DFT results

When Cu replacing Ag in Ta₂AgAl₅ (space group P4/mmm) (1 in 4) is calculated with PBE, the substitution energy E_sub is -0.87 eV.
When Sn replacing Al in antiperovskite La₃AlC (1 in 8) is calculated with r2SCAN (remark: doubtful: it includes the strain energy of another functional's geometry), the substitution energy E_sub is -1.77 eV.
When Te substituting for S in a sheet of GaS (1 in 18) is calculated with SevenNet-l3i5 (machine-learned potential), the substitution energy E_sub is 0.75 eV.
When Au replacing Pd in Pt₅PdSi₃ (space group C2) (1 in 4) is calculated with PET-OMat-S (machine-learned potential), the substitution energy E_sub is 1.19 eV.
When Al replacing Ge in ZrTiGe₂O₈ (space group Immm) (1 in 6) is calculated with PET-OMat-S (machine-learned potential), the substitution energy E_sub is -2.02 eV.
We ran AM05 on Sb replacing Sn (site 1 of 3) in SiSn (space group P3m1) (1 in 12) and found that its substitution energy E_sub is 0.62 eV.
When Sb replacing Si (site 2 of 2) in SnSiGe₂ (space group R3m) (1 in 8) is calculated with PBEsol, the substitution energy E_sub is 0.39 eV.
We ran PBE+D3(BJ) on As replacing Te (site 1 of 6) in Bi₃SbTe₆ (space group P1) (1 in 18) (remark: doubtful) and found that its substitution energy E_sub is 0.86 eV.